When dicarbonyl(cyclopentadienyl)(ethyl)ruthenium adsorbed on a full inhibitor layer of acetic acid (bound by AcOH → C2H3O2* + ½ H2; 5.6 per nm²) on bare TiN(100) (1.78 nm² cell) is calculated with transition-state theory on optB88-vdW//r2SCAN+rVV10 (remark: not checked against measurements; with estimated vibrations), the log10 of the rate constant of molecular desorption in s⁻¹ (150 °C) is 12.3.